- ordered Hf0.5Ti0.5Se2 in C2/m, #12, atomically thin sheet, 1 layer: r2SCAN+D3(BJ) valence band maximum below the vacuum level 5.6 eV
- PrCo2Si2 in I4/mmm, #139, (1 0 0)-oriented surface, 5.8 Å film: PBEsol average nearest-neighbor distance ⟨dNN⟩ 2.367 Å, height difference between the highest and lowest nuclei in the film 4.121 Å, shortest interatomic distance 2.167 Å
- ordered CrTa0.5Nb0.5C2 in R-3m, #166, (11-20)-oriented surface, 4.6 Å film: r2SCAN+rVV10 magnetization M 0.4 μB per atom
- Al2GeSe in I-42d, #122: PET-OMAD-S+D3(BJ) (machine-learned potential) G_VRH 28.13 GPa, Young's modulus (Voigt–Reuss–Hill average) 73.26 GPa, elastic stiffness coefficient c11 84.13 GPa, elastic stiffness coefficient c12 51.93 GPa, elastic stiffness coefficient c13 48.20 GPa, elastic stiffness coefficient c33 89.81 GPa